DFT results

## InPrRa2Te5 (#36), carriers: both
HSE results
mean mass of the heavier carrier in HSE06: 0.66 mₑ

## GaPrBa2Se5 (#36)
HSE results
mean mass of the heavier carrier in HSE06: 0.692 mₑ